At the LDA level, a neutral Y monovacancy (VY) (6-fold site) in Y3Si2 (space group P4/mbm, no. 127) (30-atom host supercell, Y-rich regime) shows an energy of formation of 3.3 eV.
At the r²SCAN+D3(BJ) level, a neutral H interstitial in LiCa4B3N6 (space group Im-3m) (28-atom cell, from the pure elements) (remark: doubtful: it includes the strain energy of another functional's geometry) shows an energy of formation of 1.8 eV.
According to LDA, rock-salt lead(II) telluride has a theoretical E_g of 0.7 eV. In experiments on it, the band gap is 0.29 eV (cubic, 300 K).
At the SG4 level, Zn3Cu4 (space group C2/m, no. 12) shows a DOS within ~0.4 eV of E_F of 0.270 states/eV per atom.
At the HSE level, a film with its surfaces parallel to the (001) planes of Ni4SrP2 (film thickness ~9 Å, plane indexed on the ordered lattice, Ba replacing the outermost Sr atoms) shows a theoretical E_g of 0.0 eV.
According to r²SCAN, a film with its surfaces parallel to the (10-10) planes of AlGa2Zr6 (film thickness ~13 Å, plane indexed on the ordered lattice, Si replacing the outermost Ga atoms) has a DOS within ~0.2 eV of E_F of 1.179 states/eV per atom.
According to r²SCAN, a neutral Ni monovacancy (VNi) (site 5 of 8) in Ni12Pd2PtFe (space group Pmm2, no. 25) (cell size N_atoms = 32) (remark: doubtful) has a cell spin magnetic moment of 25.87 μ_B.
According to SCAN+rVV10, Sr2CdO3 (space group P-3m1) (remark: doubtful: it includes the strain energy of another functional's geometry) has a ΔH_f of -2.5 eV per atom.
At the r²SCAN level, a freestanding sheet of GaHgTeI shows a lattice constant a of 4.163 angstrom and a vertical distance between the top and bottom atoms of 5.502 angstrom.
At the GGA-PBEsol level, PdCaBN (space group P4/nmm, no. 129) shows a theoretical energy gap between occupied and unoccupied states of 0.000 eV.
According to GGA-PBEsol, a neutral Zr vacancy (site 1 of 3) in HfZr5C5 (space group P-1) (33-atom cell, from the pure elements) has an energy of formation of 5.8 eV.
At the MVS level, a neutral Pt vacancy in Ru2PtGa3 (space group P4/mmm) (24-atom cell) shows a DOS within ~0.4 eV of E_F of 0.469 states/eV per atom.